Computed values

According to r2SCAN ΔSCF on r2SCAN+rVV10 geometries, a Co atom (in C12H10Co2O6; bonded to 5 C and Co, and to O of the surface) of reacted dicobalt hexacarbonyl tert-butylacetylene (rearranged) on bare m-HfO₂(-111) surface (adsorbed at an areal density of 0.76/nm²) (remark: not checked against measurements; other products may be lower; less sure for a transition metal in a compound) has an initial-state part of the Co 2p3/2 shift (relative to Co bonded to 5 C and Co in gaseous CCTBA) of 0.73 eV.